Formula & Case & Theory & Remark & Electron Schottky barrier shift (positive if the effective work function rises) [eV] \\
\hline
Cl_O in the Mo(110)/a-Al$_2$O$_3$/Mo(110) stack & d = 1.8 Å from the electrode's outermost plane, interface 1, 1 Al + 3 Mo coordination, 8.9×10¹³ cm^-2 & GGA-PBEsol & one site in one model; includes another atom's leaving its site; includes a wider rearrangement of the stack; only its sign was checked against measurements & -0.58 \\
N on O's site in a stack of amorphous HfO2 and amorphous SiO2 between TiN(001) electrodes with 1.7 more O per nm² & interface 2 (with the amorphous SiO$_2$), 2.1 Å from the electrode's outermost plane, site with 1 Si + 1 Ti neighbours, 8.6×10¹³ per cm² & r²SCAN & one site in one model; only its sign was checked against measurements & 0.11 \\